Calculated properties

formula	symmetry	theory	remark	alloy formation enthalpy from the I4/mmm parent compounds YCu4Al2 and YCu4Ga2 [meV per atom]
Y2Cu8Al3Ga	P-4m2	LDA	doubtful: it includes the strain energy of another functional's geometry	-3.181